a-SiO2 functionalized with OH at 4.1 groups/nm², N atom (in C6H18N3Ta; bonded to 2 C and Ta; one of 3 alike) of the adsorbed product of the step O-H* + O-Ta(NMe2)4* → (O)2Ta(NMe2)3* + HNMe2 (earlier: Ta(NMe2)5 binds at O-H and loses NMe2 as HNMe2), adsorbed at a surface density of 0.69 × 10¹⁴ per cm² by HSE06 ΔSCF on r2SCAN+rVV10 geometries (remark: its lab check passed, but had no case like this; one small patch, and a learned potential made the glass; the surface is metastable, as it has a lower form; the product may have lower forms) => N 1s BE (vs. E_vac of the adsorbate-free surface, one-point calibration to experiment) 403.78 eV
bare β-Si3N4(0001), surface N atom (bonded to 2 Si, and to C of the adsorbate; 0.3 Å below the adsorbate-free surface's top heavy atom) beside reacted hexafluorobutadiene (split into C2F3 (on N and Si), C2F2 (on N and Si) and F (on Si)), coverage 0.67 per nm² by HSE06 ΔSCF on r2SCAN+rVV10 geometries (remark: its lab check passed, but had no case like this; the surface is metastable, as it has a lower form; other products may be lower) => N 1s BE (vs. E_vac of the adsorbate-free surface, one-point calibration to experiment) 404.07 eV, N 1s chemical shift referenced to the substrate's own N 1s line 1.41 eV